Simulation summary

r2SCAN+rVV10 run on W2SnTe3SSe2, sheet (remark: doubtful: it includes the strain energy of another functional's geometry) finished: alloy formation energy referenced to the corresponding W2SnS4Se2 and W2SnTe4Se2 sheets = 25.63 meV/atom